Calculated properties

a free-standing (100) film of 6 cation layers cut from rutile (P42/mnm) SnO2 (2×1 cell, with 2 NH3 taken up on each face per 30 Å² cell) was studied in r2SCAN+rVV10 (remark: not checked against measurements; sensitive to the arrangement of H), where its absolute difference in E_vac between the top and bottom surfaces equals 0.00 eV and its ΔIP vs. bare film (bulk VBM reference, mean of both surfaces) equals -3.50 eV.

Within LAK on r2SCAN geometries, an O atom (bonded to 1 In and 2 Ga at 1.89 to 2.14 Å) in InGaZnO4 quenched into the amorphous state at 270 K ps⁻¹ (pristine, quenched model 6) (remark: such values missed their lab check; a learned potential made the glass) is found to have a ¹⁷O quadrupolar coupling constant C_Q of 4.95 MHz.

A Ga atom (bonded to 4 O; 3.25 Å from the defect) at interstitial H (charge -1; as a hydroxyl; nearest metals Zn at 2.5 Å, Ga at 2.5 Å, Ga at 2.6 Å, Ga at 2.8 Å and Ga at 3.2 Å) in a-In–Ga–Zn–O with cation ratio In:Ga:Zn = 2:3:1 was studied in r²SCAN (remark: not checked against measurements; a learned potential made the glass; metals trap two of the electrons, and in HSE06 such forms are almost never as stable as charge +1; without the cell's charged background, about 0.2 eV higher per unit of positive charge; with the core hole its sign may differ), where its initial-state Ga 1s core-level binding energy shift relative to the Ga average in the defect-free film equals 0.03 eV and its ΔEB(Ga 1s, initial state) with respect to the same site in the defect-free cell equals 0.21 eV.

Al in place of Ti at the (113) twin boundary in C54-phase TiSi2 (1.4 solute atoms per square nanometre, a-axis shortest, c-axis longest) was studied in LAK + Landauer transport (remark: the same calculation in r2SCAN missed its lab check on pure metals' clean boundaries; may not be converged), where its solute-induced increase in specific grain boundary resistance equals 0.23 fΩ m², its resistance-area product equals 1.89 fΩ m², its R̄ equals 53.3 % and its Landauer G/A equals 0.2820 ×10¹⁵ S/m².

The etch step *Hf + *OH + HF(g) + NH3(g) → *Hf-F + H2O(g) + NH3(g) (HF turning OH into H2O, with NH3 as the proton's relay) on aminated monoclinic HfO2(001), with 3.8 bridging NH2 and 3.8 bridging OH per nm² (1.06 nm^2 surface supercell) was studied in HSE06-D3(BJ)//r2SCAN+rVV10 (remark: not checked against measurements; other bonds change too; the barrier may be largely the molecule's release from another site; the surface is metastable, as it has a lower form), where its reverse activation barrier relative to the adsorbed products equals 0.65 eV and its overall activation barrier including product desorption (maximum energy increase from any state to a subsequent one) equals 1.50 eV.

Within r2SCAN+rVV10, polar Pca2₁ Hf0.5Zr0.5O2 containing Lu on 6.25% of cation sites together with compensating O-site vacancies on 1.56% of O sites (zero pressure, single Hf15Zr15Lu2O63 SQS realization, uniform (no nucleation or domain walls) switching through the tetragonal phase) is found to have a volume per cation at the transition state of 33.69 Å3 and a theoretical bandgap energy (at the transition state) of 4.19 eV.

Within r2SCAN+rVV10, tetragonal-phase ZrO2 with space group P42/nmc (in-plane cell vectors of the polar phase's (001) plane scaled by -2% biaxial strain, own orientation of lowest energy) is found to have a ρ of 6.239 g/cm³ and an effective polar phonon frequency ω_eff of 243 cm-1.

The Zn_Cu + N_i defect complex in copper [Fm-3m, #225] (cell with 108 lattice sites, defect–defect distance 4.02 Å, 1 bridging host atom, N 6-fold coordinated to Cu) was studied in RPBE on rescaled r2SCAN geometries (remark: not checked against measurements), where its Eb (positive if bound) equals 0.008 eV.

A surface Rh atom (bonded to 9 Rh, and to Co of the adsorbate; level with the adsorbate-free surface's top heavy atom) beside reacted Co(CO)3(NO) (split into C2CoNO3 (on Rh) and CO (on Rh)) on clean Rh(111) (θ = 1.01 nm⁻²) was studied in r2SCAN on r2SCAN+rVV10 geometries (remark: other products may be lower), where its Bader charge on Rh in the ground state equals -0.10 e and its Bader atomic charge q(Rh) in the core-hole final state, hole charge counted equals -0.21 e.

Within B2GP-PLYP-D3(BJ)//ωB97X-D3(BJ), the removal of one bromine atom from an isolated AlBrI2 molecule to leave AlI2 (remark: not checked against measurements) is found to have a 0 K bond dissociation energy of 4.07 eV.

Within GGA-PBEsol, polar Pca2₁ Hf0.5Zr0.5O2 containing Ga on 6.25% of cation sites together with compensating O-site vacancies on 1.56% of O sites (uniform switching through the tetragonal structure, (111) film, ε_biax = 0%, one quasirandom Hf15Zr15Ga2O63 cell) (remark: not checked against measurements; the tetragonal structure is distorted) is found to have an energy barrier to polarisation reversal, ΔEb of 42.9 meV per formula unit, a relative energy of the reversed state (initial state = 0, dopants not redistributed) of 32.3 meV per formula unit and a c-axis spontaneous polarization, half the polarization change on switching of 45.7 μC cm⁻².

Within B2GP-PLYP-D3(BJ)//ωB97X-D3(BJ), the gas-phase dissociative electron attachment e⁻ + pyrrolidine → NC4H8⁻ + H (remark: not checked against measurements) is found to have a 0 K thermochemical threshold energy of 3.23 eV.

Within RPBE//rev-vdW-DF2, the reaction Mo((CH3)3CN)2* → Mo(CH3C(CH2)(CH3)N)((CH3)3CN)* + H* on Mo(111) (remark: this method puts whole depositions too far uphill) is found to have a reaction energy at infinite separation of the adsorbed species of -0.04 eV.

Within DD-r2SCAN, a vacancy of Be next to interstitial H in wurtzite BeO [P63mc] (in its lowest form at each charge) (remark: not checked against measurements) is found to have a relaxation volume ΔV_rel of the 0 charge state of 2.6 Å3, a slope of the defect formation energy versus biaxial strain in the (001) plane (tensile positive) for charge state 0 of -79 meV/%, a dE_f/dε for uniaxial stress ∥ [100] (ε > 0 in tension, q = 0, min. over orientations) of -47 meV/% and a dE_f/dε for uniaxial stress ∥ [100] (ε > 0 in tension, q = 0, max. over orientations) of -22 meV/%.

A free-standing 0.77 nm thick (100) film of NiSi [Pnma] (12 atomic layers, both faces Si-terminated and cut 0.87 Å above the next Ni layer, with 5.4 O atoms/nm² adsorbed in an ordered layer on the top face, 300 K, current along [001]) was studied in PBEsol on rescaled r2SCAN geometries (remark: not checked against measurements), where its ballistic conductance per unit width equals 3.40 G₀/nm, its ballistic Landauer conductance per cross-sectional area G/A equals 0.344 ×10¹⁵ S/m², its ballistic conductance per unit area relative to bulk equals 0.673, its conductivity relative to bulk at the same constant relaxation time equals 0.320 and its ballistic conductance normalised by that of the bare film for the same transport direction equals 0.822.

Within ωB97M-V//ωB97X-D3(BJ), the gas-phase dissociative ionization e⁻ + ZnEt2(NMe3) → ZnEt2⁺ + NMe3 + 2 e⁻ (remark: not checked against measurements) is found to have a 0 K thermochemical threshold energy of 8.64 eV.

A surface O atom (bonded to Si, and to Si of the adsorbate; 0.3 Å below the adsorbate-free surface's top heavy atom) beside the adsorbed product of the step O-SiMe3* + O3 → O-SiMe2(OOOMe)* (earlier: SiMe3(NMe2) binds at O-H and loses NMe2 as HNMe2) on α-cristobalite SiO2(101) with 4.9 Q³ silanols/nm² (θ = 0.61 nm⁻²) was studied in HSE06 ΔSCF on r2SCAN+rVV10 geometries (remark: its lab check passed, but had no case like this; the product may have lower forms), where its EB(O 1s) (adsorbate-free surface E_vac = 0, calibrated to one experimental line) equals 537.83 eV and its O 1s relative binding energy (substrate line set to zero) equals -0.12 eV.

cubic zinc-blende GaN with 25% of the cations substituted by In (zero stress, one Ga36In12N48 special quasirandom structure (SQS)) was studied in LDA (remark: not checked against measurements), where its unit-cell parameter a equals 4.575 Å.

Within rev-vdW-DF2//r2SCAN+rVV10, the reaction Hf(OiPr)4 → C12H27HfO4* + H* (by C-H scission; Hf(OiPr)4 = tetraisopropoxohafnium) on clean Ru(0001) (simulation cell cross-section 1.57 nm²) (remark: not checked against measurements) is found to have an adsorbed-product state energy with respect to the isolated reactants of -2.85 eV.

Within r²SCAN, an O atom (bonded to 3 In; 3.35 Å from the defect) at an O vacancy (charge 0; the missing O was bonded to 4 In; nearest metals In at 2.1 Å, In at 2.2 Å, In at 2.6 Å, In at 2.7 Å and Zn at 3.3 Å) in amorphous indium-zinc oxide (5:1 In:Zn) (remark: not checked against measurements; a learned potential made the glass; the structure isn't a minimum in HSE06; with the core hole its sign may differ) is found to have an initial-state O 1s core-level binding energy shift relative to the O average in the defect-free film of 0.22 eV and a ΔEB(O 1s, initial state) with respect to the same site in the defect-free cell of 0.38 eV.

Within LDA, perovskite SrTiO3 with 1 Sr replaced by La and 1 Ti by Al in a supercell of 4 formula units (energetically preferred among sampled configurations, mechanically free) (remark: not checked against measurements) is found to have a ΔE vs. 0.75 SrTiO3 (perovskite) + 0.25 LaAlO3 (perovskite) of 22.8 meV per formula unit.

Within r²SCAN, an O atom (neighbours Ga at 1.84 Å (which has 4 O), Ga at 1.90 Å (5 O), Ga at 1.91 Å (3 O); 2.96 Å from the defect) at an O vacancy (charge 0; the missing O was bonded to 1 In and 2 Ga; nearest metals Ga at 1.3 Å, Ga at 1.7 Å, In at 2.5 Å, Ga at 3.1 Å and Ga at 3.4 Å) in a-In–Ga–Zn–O with cation ratio In:Ga:Zn = 1:4:1 (remark: such values missed their lab check; a learned potential made the glass; the sign means little, as η is near 1) is found to have a ¹⁷O quadrupolar coupling constant C_Q of 5.35 MHz and an EFG tensor asymmetry of 0.88.

Within r2SCAN-D4//PBE0-D3(BJ), the gas-phase reaction [Y(OH)3]2 → 2 Y(OH)3 (remark: not checked against measurements) is found to have an enthalpy of dissociation at 298 K of 262.0 kJ/mol.

An Ir atom (bonded to H and 9 C) of intact adsorbed (1,3-cyclohexadiene)(methylcyclopentadienyl)iridium on Ir(111) slab with a p(2×2) array of O adatoms in threefold fcc positions (¼ monolayer) (θ = 0.98 nm⁻²) was studied in r2SCAN on r2SCAN+rVV10 geometries, where its Bader charge on Ir in the ground state equals 0.54 e, its Bader atomic charge q(Ir) in the core-hole final state, hole charge counted equals 0.42 e and its gain in QTAIM electron population of the adsorbate due to the core hole (exaggerates the charge transfer) equals 0.58.

Within PBE0-D3(BJ)/SMD//B3LYP-D4 with no outer waters, the reaction [Au(H2O)2]⁺ + C2H3N3 ⇌ [Au(C2H3N3)(H2O)]⁺ + H2O in aqueous solution (ligand, in any protonation state: 1,2,4-triazole) (remark: the same calculation in ωB97M-V/SMD missed its lab check; the method's mean absolute error on like measurements is 8.8 log units) is found to have a base-10 logarithm of the binding constant K at 25 °C of 11.8.

Within PBE0-D3(BJ)//ωB97X-D3(BJ), the gas-phase DEA reaction MoCl4Br + e⁻ → MoCl3Br + Cl⁻ (remark: not checked against measurements) is found to have a 0 K thermochemical threshold energy of -1.66 eV.

the gas-phase reaction Rh(CO)3(NO) → Rh(CO)3 + NO was studied in r2SCAN-D4//PBE0-D3(BJ) (remark: not checked against measurements), where its bond dissociation enthalpy, ΔH_298 equals 190.4 kJ/mol.

dissociation of adsorbed SiFI3 into SiFI2* and I* on Si-terminated TaSi2(10-12) was studied in optB88-vdW//rev-vdW-DF2 (remark: the same calculation in rev-vdW-DF2 missed its lab check), where its barrier height from the adsorbed reactant to the transition state equals 0.17 eV and its saddle-point energy with respect to the gaseous reactant equals -0.61 eV.

the gas-phase dissociative electron attachment e⁻ + SiMe(NCO) → SiMe⁻ + NCO was studied in B2GP-PLYP-D3(BJ)//ωB97X-D3(BJ) (remark: not checked against measurements), where its 0 K thermochemical threshold energy equals 4.16 eV.

single Ta atom on freestanding 1T-ZrS2 monolayer with one S vacancy in the top S layer (adsorption from the upper side, 47 sheet atoms per supercell) was studied in r2SCAN+rVV10, where its highest occupied molecular orbital (HOMO) energy with respect to the vacuum on the atom's side of the sheet equals -5.41 eV and its lowest unoccupied level relative to vacuum on the atom side equals -4.84 eV.

An O atom (bonded to 2 In and 2 Zn; 3.12 Å from the defect) at an O vacancy (charge 0; the missing O was bonded to 2 In, 1 Ga and 1 Zn; nearest metals In at 1.4 Å, Ga at 1.7 Å, Zn at 2.5 Å, In at 2.5 Å and In at 3.7 Å) in amorphous In-Ga-Zn oxide (In:Ga:Zn = 3:1:1) was studied in r²SCAN (remark: not checked against measurements; a learned potential made the glass; with the core hole its sign may differ), where its initial-state O 1s core-level binding energy shift relative to the O average in the defect-free film equals 0.17 eV and its ΔEB(O 1s, initial state) with respect to the same site in the defect-free cell equals 0.18 eV.

Within r²SCAN, gallium(III) oxide [C2/m, #12] (beta gallium oxide type, a longest, b shortest, beta = 104 deg, shear loading on (100) parallel to [00-1], all other strains free to relax) is found to have a change in volume when sheared to 1.4% strain of 0.0 %, a change in volume when sheared to 3.5% strain of 0.1 %, a change in volume when sheared to 7% strain of 0.1 %, a change in volume when sheared to 10.5% strain of 0.2 %, a change in volume when sheared to 14% strain of 0.3 % and a change in volume when sheared to 17.5% strain of 0.5 %.